Simulation summary

compound; space group; theory; remark; result
CrPdAl2; P4/mmm; r2SCAN; -; total magnetic moment per atom 0.0 μB/atom
Na2Cu2TiTe4; C2/m; HSE06; -; largest magnitude of the magnetisation integrated over one Ti-centred atomic sphere 0.28 Bohr magnetons
ZnGa2Al9; P4/mmm; r2SCAN; -; "C11 128 GPa; C12 61.3 GPa; C13 64.0 GPa; C33 130 GPa; C44 32.3 GPa; C66 30.6 GPa"
Ca2HoSbO6; R3; HSE06; 4f levels left out; computed bandgap energy 5.6 eV
Ca2AlGeP; P2_1/m; r2SCAN shifted to the HSE06 gap; -; "refractive index in the long-wavelength limit 3.40; optical dielectric constant 11.5; refractive index at a wavelength of 589 nm 4.05; long-wavelength refractive-index anisotropy 0.386; birefringence value (Δn) at λ = 589 nm 0.217; threshold energy for direct absorption of 1 per micrometer 1.24 eV"
RaBi2Nb2O9; Fmm2; r2SCAN; -; "average net Bader charge per Ra atom 1.62 e; average net Bader charge per Bi atom 1.97 e; average net Bader charge per Nb atom 2.82 e; average net Bader charge per O atom -1.25 e"
ordered CoSb0.5As0.5; Pmmn; r2SCAN; -; "ωp 3.32 eV; √⟨v_F²⟩ 3.56 ×10⁵ m/s; ρλ 17.1 ×10⁻¹⁶ Ω m²; ħω_p,min 3.22 eV; ωp,max 3.48 eV; figure of merit ρλ along the optimal transport axis 16.3 ×10⁻¹⁶ Ω m²"
Sr4YSe5; I4/m; r2SCAN+rVV10; -; "CIELAB lightness L* 40; a* -2; CIE b* -10; CIELAB chroma 10"